DFT results

r²SCAN predicts that Ta<sub>2</sub>NbNi<sub>9</sub> [I4/mmm] has a mean atomic volume of 12.0 Å^3/atom.

r2SCAN+U predicts that Ag3CoF6 [C2/m] has a crystallographic density D<sub>x</sub> of 5.43 g/cc.

r2SCAN+U gives Cs3Ni2O5 [C2/m] a crystallographic density D<sub>x</sub> of 4.93 g/cc and an energy relative to the most stable decomposition products of 96 meV atom⁻¹.

r2SCAN+rVV10 gives LiSiN [P63mc] an E<sub>form</sub> of -0.70 eV per atom.

GGA-PBE gives KOs<sub>2</sub>O<sub>6</sub> [P4/mmm] an E<sub>form</sub> of -1.13 eV per atom.

r2SCAN+rVV10 predicts that NaMn2SbTe [P4/nmm] has a crystallographic density D<sub>x</sub> of 4.88 g/cc, an energy relative to the most stable decomposition products of 45 meV atom⁻¹ and a cohesive energy (E<sub>coh</sub>) of 3.19 eV per atom.

r2SCAN+rVV10 predicts that NeSn<sub>2</sub>O<sub>2</sub> [I4/mmm] has a mean atomic volume of 21.3 Å^3/atom.

GW (G₀W₀@HSE06) gives Cs<sub>3</sub>Au<sub>3</sub>As<sub>2</sub> [R-3m] (start: HSE06) a calculated band-gap energy of 2.37 eV.

r²SCAN gives BaAuF [Pnma] a crystallographic density D<sub>x</sub> of 8.20 g/cc, an energy relative to the most stable decomposition products of 114 meV atom⁻¹ and a cohesive energy (E<sub>coh</sub>) of 4.50 eV per atom.

GGA-PBE predicts that MnTa2O6 [R3] has a magnetic moment per atom of 0.00 μ_B/atom.

r2SCAN+U gives NiMnO<sub>2</sub> [R-3m] a ferromagnetic stabilization energy at fixed geometry of -97.3 meV per magnetic atom, a Δ(E_↑↓ − E_↑↑) per 1% increase in cell volume of 3.53 meV per magnetic atom, a volume expansion with ferromagnetically aligned spins relative to antiferromagnetically aligned spins of 1.46 %, a ratio of local moment magnitudes in the ferromagnetic state to those in the antiferromagnetic state of 1.02, a relative decrease in the AFM stabilization energy for a 1% volume expansion of 3.6 % and an energy of the ferromagnetic state relative to the antiferromagnetic state at the same geometry of 97 meV per magnetic atom.

r²SCAN predicts that Rb<sub>3</sub>NpO<sub>5</sub> [P4/mmm] has a crystallographic density D<sub>x</sub> of 5.23 g/cc and a cohesive energy (E<sub>coh</sub>) of 4.65 eV per atom.

GGA-PBE gives LaWC [P4/nmm] an E<sub>form</sub> of 0.19 eV per atom.

r²SCAN predicts that K<sub>2</sub>Cu<sub>2</sub>TeO<sub>6</sub> [C2/m] has a magnetic moment per atom of 0.00 μ_B/atom.

HSE predicts that NaLi<sub>2</sub>B<sub>2</sub>O<sub>4</sub>F [Amm2] has a calculated band-gap energy of 6.84 eV.

r²SCAN gives CaY<sub>2</sub>I<sub>6</sub> [C2/m] a crystallographic density D<sub>x</sub> of 4.52 g/cc, an energy relative to the most stable decomposition products of 25 meV atom⁻¹ and a cohesive energy (E<sub>coh</sub>) of 3.57 eV per atom.

r2SCAN+rVV10 gives Cs5NaSe3 [Amm2] a mean atomic volume of 38.9 Å^3/atom.

r²SCAN predicts that LiMgN [P4<sub>2</sub>/mmc] has an E<sub>form</sub> of -0.77 eV per atom.

r²SCAN predicts that the TaIr (211) surface [Pm-3m] has a WF of 4.10 eV.

r²SCAN gives HfNF [Cc] a crystallographic density D<sub>x</sub> of 8.25 g/cc and a cohesive energy (E<sub>coh</sub>) of 6.67 eV per atom.

r2SCAN with spin-orbit coupling gives MgZn<sub>2</sub>BeTe<sub>4</sub> [I-4] a single-axis share of the spin texture at the conduction band minimum in r²SCAN of 50 %, an overall proportion of CBM spin polarization along one axis from r2SCAN of 50 % and a valence-band-edge valley splitting calculated with r²SCAN of 0.000 meV.

r2SCAN+U predicts that NaLaVO4 [P4/nmm] has an E<sub>form</sub> of -2.92 eV per atom.

GGA-PBE gives Tm<sub>3</sub>GeO [Pm-3m] an E<sub>form</sub> of -1.35 eV per atom.

r2SCAN+rVV10 predicts that Cr2OCl2 [C2/m] has a mean atomic volume of 17.4 Å^3/atom.

r2SCAN+D4 predicts that Li<sub>6</sub>LaSb<sub>3</sub> [R-3m] has a calculated band-gap energy of 0.51 eV.

r²SCAN predicts that Cu2CoO4 [P-1] has a site magnetic moment (max.) of 0.50 μB, a saturation magnetization of 0.00 T, a magnitude of the spin polarisation P at the Fermi energy of 0.0 % and an energy advantage of parallel spin alignment over the best alternative arrangement of -7 meV per magnetic atom.

GGA-PBEsol gives NaLaO2 [I41/amd] a calculated smallest direct band-gap energy E<sub>g</sub>,dir of 3.08 eV.

r²SCAN gives K2LiAlH6 [R-3m] an E<sub>form</sub> of -0.37 eV per atom.

r2SCAN+D4 predicts that AlN4Cl3 [C2/c] has a crystallographic density D<sub>x</sub> of 1.68 g/cc and an energy relative to the most stable decomposition products of 64 meV atom⁻¹.

an independent-particle absorption spectrum with spin-orbit coupling (PBE, with HSE06's shift) predicts that MgInGaTe<sub>4</sub> [I-4] (gap: HSE06, wavelength: 589, thickness: 500) has a calculated optical absorption edge minus bandgap (with SOC) of 0.07 eV, a polarization anisotropy of the absorption onset with spin-orbit coupling of 0.06 eV, an α at 589 nm with spin–orbit interaction of 1.83 per μm, an upper limit of solar power conversion efficiency (PCE) for a 500 nm film with SOC included of 21.0 %, a n(589 nm) with SOC of 3.34 and a double refraction at a wavelength of 589 nm with spin-orbit effects included of 0.048.

GGA-PBE predicts that TlAuSe [Cmcm] has an E<sub>form</sub> of -0.26 eV per atom.

r²SCAN gives KCo<sub>4</sub>Se<sub>4</sub> [Cmmm] an E<sub>form</sub> of -0.45 eV per atom.